Calculated properties

Calculations on the band of the bend of OH bonded to Ga (mixed with the bend of OH bonded to two Zn; one mode per cell) at the reacting site before the step O-H* + O-SiH3* → (O)2SiH2* + H2 (earlier: SiH3(NiPr2) binds at O-H and loses NiPr2 as HNiPr2) on amorphous InGaZnO4 with 6.9 OH/nm² (supercell cross-section 1.2 nm²) with r²SCAN+rVV10 (remark: such values missed their lab check in r2SCAN+rVV10; one small patch, and a learned potential made the glass) yield a harmonic vibrational wavenumber ν̃ of 815 cm^-1.
Calculations on a Ge-on-Al substitution neighboring a Hf-on-Al substitution in AlN (charge +1, spin 1/2, about C1 symmetry, nucleus: Al with 4 N at 1.88 to 1.89 Å, 3.16 Å from the atom with the most spin) with DD-PBE0 on HSE06 geometries (remark: this charge is never the stable one) yield an e²qQ/h of ²⁷Al of 2.02 MHz and a ∫(ρ↑ − ρ↓) dV over the atom's Voronoi cell of 0.012 electrons.
With r²SCAN+rVV10, we obtain for the anatase polymorph of TiO2 with 2 In and 1 W incorporated substitutionally at Ti sites for every 16 formula units (lowest-energy configuration found, zero stress, space group C2) (remark: not checked against measurements) an ECoN(In) of 5.9, a maximum displacement of indium atoms from their ideal sites of 0.02 Å, an average length of the bonds to tungsten of 1.896 Å, a minimum first-shell bond length R_min of W of 1.860 Å, an ECoN(W) of 5.7 and a maximum displacement of tungsten atoms from their ideal sites of 0.00 Å.
Calculations on the recoil ejection of TiF from the surface of fluorinated anatase TiO2(101), with 5.2 terminal F and 5.2 bridging F per nm² (kick along the outward normal to the entire TiF group with the ligands it shares with neighbours, 5 Ti–O and 1 F–Ti surface bonds, Ti 2.80 Å beneath the top atom, cell area 1.16 nm², 0 K) with RPBE on r²SCAN geometries (remark: not checked against measurements) yield a ΔE for removal of neutral TiF to infinity (all atoms frozen) of 16.34 eV.
Calculations on a Be substitutional in C (Fd-3m, cubic) (defect charge 0, total spin 1, approximate point group Cs) with r²SCAN on HSE06 geometries (remark: such values missed their lab check; not corrected for spin contamination; D's sign means little) yield a DSS of 1794 MHz and a magnitude of the zero-field splitting parameter E (spin-spin contribution only) of 527 MHz.
Calculations on oxygen interstitial near the heterointerface of an amorphous La2O3 film on amorphous SiO2 (interface 1, depth 5.3 Å into a-La2O3, CN(La) = 3 and CN(O) = 1 for charge +2, CN(La) = 4 for charge -2) with HISS (remark: one site in one model; includes a wider rearrangement of the stack; the defect moves or rebonds away from this site; the same calculation in HSE06 missed its lab check) yield an effective U for charge state -1 of -1.14 eV.
Calculations on an O atom (bonded to 2 Ga and 1 Zn at 1.85 to 2.07 Å) in amorphous multicomponent oxide with In, Ga and Zn cations in a mole ratio of 3:2:1 (non-defective cell, melt-quench realization 5) with HSE06 on r²SCAN geometries (remark: such values missed their lab check; a learned potential made the glass) yield a ¹⁷O quadrupole coupling constant (C_Q) of 5.91 MHz.
Calculations on Y on Ge's site in α-quartz GeO2 (P3121) (net spin 2 μB at charge +1 and 1 μB at charge 0) with DD-r²SCAN (remark: it has rearranged away from the named sites; the same atoms are lower as another defect; the spin is unsure; a real capture probably passes through an excited state; one vibration describes it poorly; such barriers missed their lab check, and real ones can be far lower) yield an activation barrier for capture of an electron at charge +1, Marcus model of 1.76 eV and a nonradiative hole capture barrier in the Marcus approximation, charge state 0 before capture of 0.07 eV.
With r²SCAN+rVV10, we obtain for the etch step (*O)2SiF2 + Cl2(g) → (*O)SiClF2 + *OCl (Cl2 breaking the Si-O back bond; once the site has reacted with 1 HF) on α-quartz SiO2(10-10) surface with 7.6 vicinal Si-OH groups per nm² (supercell cross-section 1.31 nm²) (remark: not checked against measurements) an adsorption energy ΔE_ads of the unreacted species (more negative = more strongly bound) of -0.38 eV, an E(product) − E(separated reactants) of 1.93 eV and a product energy relative to the separated reactants at the best site found of 1.64 eV.
Calculations on the band of the skeletal bend at C bonded to three C and Hf (mixed with the skeletal bend at CH bonded to two C and Hf; the higher in wavenumber of 2 such; 3 modes per cell) at the reacting site after the step N-H* + Hf(MeCp)2Me(OMe) → N-Hf(MeCp)2(OMe)* + CH4 on β-Si3N4(0001) surface terminated with 6.0 NH2 and 6.0 NH per nm² (supercell cross-section 1.5 nm²) with rev-vdW-DF2 (remark: such values missed their lab check in r2SCAN+rVV10; the product may have lower forms) yield a harmonic vibrational frequency (intensity-weighted average) of 616 cm^-1.
With PW6B95-D3(BJ)//ωB97X-D3(BJ), we obtain for an intermediate of the gas-phase ligand exchange Sc(acac)3 + BH3 → ScH(acac)2 + BH2OC(CH3)(CHC(CH3)(O)) (singlet, with both the old and the new bonds; acac: acetylacetonate) (remark: not checked against measurements) an enthalpy relative to the separated reactants at 298 K of -97.3 kJ mol⁻¹.
Calculations on the saddle point for the gas-phase ZrF4 + HBr → ZrBrF3 + HF protonolysis reaction (S = 0 pathway) with ωB97X-D3(BJ) yield a r_Zr–F (breaking bond) of 2.09 Å, a Mayer bond order for the Zr-F bond being cleaved of 0.52, a r_H–Br (breaking bond) of 1.61 Å, a Mayer bond order for the H-Br bond being cleaved of 0.59, a Zr···Br separation in the nascent bond of 2.81 Å and a Mayer bond order (MBO) of the Zr–Br bond being formed of 0.47.
Calculations on the decomposition of H2O* to OH* + H* over Ru(0001) in the presence of coadsorbed cyclopentadienyl (Cp) at 1.9 nm⁻² (cell cross-section 1.59 nm^2) with harmonic transition-state theory on RPBE//rev-vdW-DF2 (remark: any barrier to entering the layer is left out) yield a log10 γ (reaction probability per gas-phase collision with the surface, no blocking by the layer, 300 °C) of -8.4.
With rev-vdW-DF2//r²SCAN+rVV10, we obtain for O3 on hydroxylated m-ZrO2(-111) (2.3 terminal OH, 2.3 bridging OH, 2.3 H2O per nm²) (coverage 0.75 × 10¹⁴ cm⁻², molecular state) (remark: not checked against measurements) an adsorption energy (negative if bound) of -0.70 eV.
Calculations on the reaction Cl* + H* → HCl(g) (recombinative desorption) at two top atoms that face each other across a trough (Ge-Cl and Sn-H) on otherwise hydrogen-covered germanium (110) surface (periodic surface cell, 1.36 nm²) with rev-vdW-DF2//r²SCAN+rVV10 (remark: r2SCAN+rVV10 missed its lab check on barriers; no saddle was found) yield a ΔE‡ of 1.61 eV.
Calculations on Fe_i migration in hafnon (HfSiO4) (path: the lowest for long-range travel along one line, charge +3) with HSE06 (remark: the supercell may bias an open shell's anisotropy; not checked against measurements) yield a ΔP_min, lowest principal value of the transition-state elastic dipole tensor less the orientational average of the ground-state one (P > 0 for expansion) of -2.4 eV, an intermediate principal component of the activation elastic dipole, saddle point minus orientation-averaged ground state (positive if it expands the crystal) of 1.5 eV and a largest principal value of the saddle-point elastic dipole tensor relative to the orientationally averaged ground-state dipole tensor (positive for lattice expansion) of 3.9 eV.